- Zr3S4 [C2/m, No. 12]: r²SCAN shear modulus 42 GPa, Young's modulus 110 GPa
- GaCr3C2 [P63/mmc, No. 194], (10-10) surface: r²SCAN (remark: on (10−10), O next to Cr, H to Cr and Ga) barrier to splitting adsorbed H2O in r2SCAN 0.75 eV, barrier to splitting gaseous H2O in r2SCAN 0.09 eV, energy of H2O's fragments side by side in r2SCAN -0.74 eV, transition-state energy for splitting H2O in r2SCAN 0.086 eV
- NbZr5C5 [C2/m, No. 12]: GGA-PBEsol calculated band gap 0.00 eV
- PdSi64 [P-43m]: r²SCAN density 2.43 g/cm³, energy above competing phases 27 meV/atom, cohesive energy 4.65 eV/atom
- Zr2Y3N4 [P-3m1, No. 164]: r²SCAN shear modulus 75 GPa, Young's modulus 194 GPa
- In2TlI3 [Cmcm, No. 63]: r2SCAN+rVV10 magnetic moment 0.00 μB/atom
- indium sulfide [I41/amd, No. 141], no spin: r2SCAN+rVV10 density 4.56 g/cm³, cohesive energy 3.66 eV/atom [experimental value: In2S3 (I41/amd): cohesive energy = 3.45 eV per atom (heats of formation); In2S3 (β, I41/amd): density = 4.61 g/cm³]
- alpha-Pt3Nb, (001) surface: RPBE adsorption energy of O by RPBE 0.12 eV, adsorption energy of OH by RPBE 0.03 eV, adsorption energy of O less that of OH by RPBE 0.10 eV
- AgLa5Te4 [I4/m, No. 87]: r²SCAN formation energy -1.50 eV/atom
- Ge4Te3S [R3m, No. 160], (10-14) surface: r2SCAN+rVV10 surface energy 0.35 J/m2
- Li13P4N10Br3 [Fm-3m, No. 225], (111) surface: r²SCAN ionization potential 4.39 eV
- VNdGe3 [P63/mmc, No. 194], (11-20) surface: r²SCAN surface energy 1.23 J/m2
- C4N6 [Cmce, No. 64]: r²SCAN density 1.49 g/cm³, energy above competing phases 716 meV/atom, cohesive energy 5.21 eV/atom
- Zn9Rh2Pr [I41/amd, No. 141]: r2SCAN+rVV10 volume 15.4 Å³/atom
- AlInO2 [R-3m, No. 166], F in an interstitial position (F_i): r²SCAN change of the cell's net moment with one F atom added 0.00 μB
- GaIn3O6 [R-3, No. 148]: DD-r2SCANH with spin-orbit coupling calculated band gap 3.96 eV
- Ru2B3 [P63/mmc], (11-22) surface: DFT-LDA work function 5.03 eV
- Ta2ZrC2 [Immm, No. 71], (010) surface: r2SCAN+rVV10 surface energy 2.56 J/m2
- Ru14CoMn [P4/mmm, No. 123]: r²SCAN density 11.86 g/cm³, energy above competing phases 160 meV/atom, cohesive energy 5.87 eV/atom, states at Fermi level 1.02 per eV per atom
- wolframite-type scandium tantalate [P2/c, No. 13], element: O: r²SCAN mean screening shift of O 1s 1.54 eV
- Co4MnGe6 [I-42m, No. 121], dilute-limit Rh incorporation: r²SCAN heat of solution of Rh -0.91 eV, heat of solution of Rh at saturation 0.21 eV, change of volume by one atom of Rh 7.1 Å³
- Ag2SiSe3 [P21/c]: r²SCAN shear modulus 14 GPa, Young's modulus 37 GPa
- BiLa3O6 [Ia-3, No. 206]: HSE calculated band gap 3.51 eV
- Mn2DySiC [Cmcm, No. 63], (112) surface: the study of adsorption in BEEF-vdW (on RPBE's structures) spread of the adsorption energy of H over BEEF-vdW's ensemble 0.11 eV, spread of the adsorption energy of N over BEEF-vdW's ensemble 0.33 eV, spread of the adsorption energy of H less that of N over BEEF-vdW's ensemble 0.24 eV
- CdCu2GeTe3Se [Cm, No. 8]: HSE calculated least direct gap 0.71 eV, calculated band gap with spin-orbit coupling 0.50 eV
- Cu5Pd5Y2 [Pmmm, No. 47]: r²SCAN volume 16.1 Å³/atom
- Cu2SiTeS2 [Imm2, No. 44]: r2SCAN+rVV10 density 4.83 g/cm³, energy above competing phases 27 meV/atom, cohesive energy 4.01 eV/atom
- Cr5N6 [P63/mcm, No. 193], Zn in an interstitial position (Zn_i): r²SCAN (remark: may include the filling of a band) binding energy of one added Zn atom -0.88 eV, voltage for one added Zn atom -0.44 V
- bismuth triazide [P-1, No. 2], (010) surface: r2SCAN+rVV10 semilocal electron affinity 4.75 eV, semilocal ionisation energy 7.27 eV
- RuTh2 [I4/mcm, No. 140], no spin: r²SCAN volume 25.5 Å³/atom
- OsSi [Pm-3m], (210) surface: DFT-LDA work function 5.04 eV
- V8RuCu7O32 [P1, No. 1]: HSE06+D3 calculated band gap 1.70 eV